Calculated properties

Formula; Space group; Functional; Remark; Result; experimental value
alpha-Si3N4; P31c; r²SCAN shifted to the HSE06 gap; -; "ordinary-ray index of refraction at a wavelength of 589 nm 1.99; refractive index n in the crystallographic c direction at λ = 589 nm 1.98"; refractive index 2.05 (α, at 589 nm, in the basal plane), refractive index 2.02 (α, single crystal, at 589 nm, along c, immersion)
SnZn₂Pd₄Mg; #123; DFT-r2SCAN; -; ΔEf -0.6 eV/atom; -
TaCrMn4; F-43m; DFT-r2SCAN; -; "average QTAIM charge of Ta 0.70 e; average QTAIM charge of Cr 0.48 e; average QTAIM charge of Mn -0.30 e"; -
Ba4HfNb9O18; P4/mmm; DFT-r2SCAN; -; "reflectance dip wavelength 480 nm; reflectance at the local minimum of the reflection spectrum 22 %"; -
SnHgCl₄; #15; r²SCAN + SOC; -; "SOC-induced valence-band spin splitting 0.00 meV; spin-splitting parameter α of the valence band 0.00 eV Å; conduction band spin-splitting energy 0.00 meV; spin-splitting parameter α of the conduction band 0.00 eV Å"; -
GaBiAg₂S₄; #31; DFT-r2SCAN; -; "calculated slope of the minimum direct gap vs. ln(V/V0) 1.59 eV; K 40.7 GPa"; -
Ga₂MgSr; #62; DFT-r2SCAN; -; "imaginary dielectric function ε2 (interband only) at 0.5 eV 55; imaginary dielectric function ε2 (interband only) at 0.75 eV 35; imaginary dielectric function ε2 (interband only) at 1 eV 25; imaginary dielectric function ε2 (interband only) at 1.25 eV 19; imaginary dielectric function ε2 (interband only) at 1.5 eV 17; imaginary dielectric function ε2 (interband only) at 2 eV 16"; -
In₂La₂Ca₂N; #141; DFT-r2SCAN; metallic, and in good metals electrons carry most of the heat; "B/G 1.54; compressional wave velocity 4.31 km s⁻¹; S-wave velocity VS 2.54 km s⁻¹; mean sound velocity vm 2.82 km s⁻¹; Debye temperature (ΘD) 282 K; glass limit of κ_lat 0.59 W m⁻¹ K⁻¹"; -
La4Al3Sn; Pmm2; DFT-r2SCAN; -; "Sn 5s orbital occupancy per atom 1.3; occupied Sn 5s band center relative to the Fermi level -7.39 eV; Sn 5p orbital occupancy per atom 2.9; occupied Sn 5p band center relative to the Fermi level -2.04 eV"; -
Ca₃TeO₄Br₂; #38; DFT-r2SCAN; -; bulk modulus K 42 GPa; -
IrInBa₂O₆; #225; DFT-r2SCAN; -; "minimum Ir–O interatomic distance 1.97 Å; minimum In–O interatomic distance 2.14 Å; minimum Ba–O interatomic distance 2.91 Å"; -
Sc₂MnCoO₆; #14; r²SCAN+U shifted to the HSE06 gap; -; "direct-transition absorption onset at α = 1 × 10⁴ cm⁻¹ 3.05 eV; calculated absorption onset relative to the band gap 0.26 eV; direct-transition absorption onset at α = 10 × 10⁴ cm⁻¹ 3.10 eV; direct absorption coefficient at 589 nm 0.00 per μm; ideal solar conversion efficiency of a 0.5 micron thick PV cell without phonon-assisted absorption 3.7 %"; -